DFT results

Q: What does one-shot HSE06 on r2SCAN+rVV10 orbitals and geometries give for a freestanding (100)-oriented monoclinic HfO$_2$ (P21/c) thin film with a thickness of 6 cation layers (after adsorption of 3 H$_2$O per 27 Å² on each of the two surfaces) (remark: not checked against measurements; some molecules are loosely bound and turn easily; sensitive to the arrangement of H)?
A: The IE shift vs. bare film (from bulk E$_v$, avg. of both faces) is -0.81 eV.

Q: What does one-shot HSE06 on r2SCAN+rVV10 orbitals and geometries give for a freestanding ($\bar{1}$11)-oriented monoclinic ZrO$_2$ (P21/c) thin film with a thickness of 5 cation layers (after adsorption of 3 HCl per 44 Å² on each of the two surfaces) (remark: not checked against measurements; sensitive to the arrangement of H)?
A: The IE shift vs. bare film (from bulk E$_v$, avg. of both faces) is 1.61 eV.

Q: What does one-shot HSE06 on r2SCAN+rVV10 orbitals and geometries give for a freestanding (001)-oriented monoclinic Hf$_{0.5}$Zr$_{0.5}$O$_2$ (P21/c) thin film with a thickness of 6 cation layers (cations ordered in alternating Hf and Zr planes, 1 NH$_3$ per surface, in-plane cell area 27 Å²) (remark: not checked against measurements; sensitive to the arrangement of H)?
A: The IE shift vs. bare film (from bulk E$_v$, avg. of both faces) is -1.17 eV.